PtSe₈Sn₂Zr (P2/m), at 3 GPa by BEEF-vdW → volume 24.6 Å³ per atom
Al₃Ru (P6₃/mmc), (112̄0) plane strained biaxially by -2% by MACE-MPA-0 (machine-learned potential) → volume 14.9 Å³ per atom